Simulation summary

We ran rev-vdW-DF2 on an ordered monolayer of the phosphonic acid C6H2F5O3P (R-PO(OH)2 → RPO3H* + ½ H2, R = pentafluorophenyl) on clean molybdenum (110) surface (surface density 4.09 molecules per nm², 2 in each cell) and found that its mean number of bonds to the surface is 3 per molecule and its mean bond length from the molecule's O to the surface's Mo is 2.27 Å. When an ordered monolayer of the carboxylic acid C7H6O2 (R-COOH → RCOO* + ½ H2, R = phenyl) on clean rhenium (0001) surface (surface density 4.36 molecules per nm², 2 in each cell) is calculated with rev-vdW-DF2 (remark: a ring has leant over, and binds through its carbons), the mean number of bonds to the surface is 4.5 per molecule, the mean bond length from the molecule's O to the surface's Re is 2.10 Å and the mean bond length from the molecule's C to the surface's Re is 2.45 Å. When an ordered monolayer of the thiol C2H6S (R-SH → RS* + ½ H2, R = ethyl) on clean aluminum (111) surface (surface density 4.15 molecules per nm², 2 in each cell) is calculated with rev-vdW-DF2, the mean number of bonds to the surface is 2 per molecule and the mean bond length from the molecule's S to the surface's Al is 2.44 Å. When an ordered monolayer of the phosphonic acid C6H2F5O3P (R-PO(OH)2 → RPO3H* + H*, R = pentafluorophenyl, H* on a surface anion) on clean (101̄0) facet of AlN (surface density 4.32 molecules per nm², 2 in each cell) is calculated with rev-vdW-DF2 (remark: protons moved, so the layer isn't quite the equation's product; the molecules pull a cation off the surface, and may etch it), the mean number of bonds to the surface is 3 per molecule and the mean bond length from the molecule's O to the surface's Al is 1.84 Å. We ran rev-vdW-DF2 on an ordered monolayer of the phosphonic acid C7H9O3P (R-PO(OH)2 → RPO3H* + ½ H2, R = benzyl) on bare RuAl(110) (3.99 molecules per nm², 2 per cell) (remark: r2SCAN+rVV10's magnetism here may be an artefact) and found that its mean number of bonds to the surface is 2 per molecule, its mean bond length from the molecule's O to the surface's Ru is 2.25 Å and its mean bond length from the molecule's O to the surface's Al is 1.89 Å. When an ordered monolayer of the sulfonic acid C6H6O3S (R-SO3H → RSO3* + H*, R = phenyl, H* on a surface anion) on unpassivated (110) face of rutile-structured TiO₂ (surface density 5.23 molecules per nm², 2 in each cell) is calculated with rev-vdW-DF2 (remark: sensitive to the slab's thickness; not every molecule is bonded to the surface; protons moved, so the layer isn't quite the equation's product), the mean number of bonds to the surface is 1 per molecule and the mean bond length from the molecule's O to the surface's Ti is 2.11 Å. We ran rev-vdW-DF2 on an ordered monolayer of the thiol C7H8S (R-SH → RS* + H*, R = benzyl, H* on a surface anion) on bare monoclinic WO3(001) (3.69 molecules per nm², 2 per cell) (remark: protons moved, so the layer isn't quite the equation's product) and found that its mean number of bonds to the surface is 1 per molecule and its mean bond length from the molecule's S to the surface's W is 2.81 Å. We ran rev-vdW-DF2 on an ordered monolayer of the amine C6H7N (R-NH2 → RNH2*, R = phenyl) on clean (101̄0) facet of GaN (surface density 3.04 molecules per nm², 1 in each cell) (remark: protons moved, so the layer isn't quite the equation's product) and found that its mean number of bonds to the surface is 1 per molecule and its bond length from the molecule's N to the surface's Ga is 1.94 Å. When an ordered monolayer of the carboxylic acid C7HF5O2 (R-COOH → RCOO* + ½ H2, R = pentafluorophenyl) on clean gold (111) surface (surface density 3.43 molecules per nm², 2 in each cell) is calculated with rev-vdW-DF2 (remark: without the herringbone reconstruction), the mean number of bonds to the surface is 2 per molecule and the mean bond length from the molecule's O to the surface's Au is 2.23 Å. When an ordered monolayer of the amine C6H7N (R-NH2 → RNH2*, R = phenyl) on uncoated hexagonal La₂O₃ (0001) (surface density 3.74 molecules per nm², 2 in each cell) is calculated with rev-vdW-DF2, the mean number of bonds to the surface is 1 per molecule and the mean bond length from the molecule's N to the surface's La is 2.87 Å.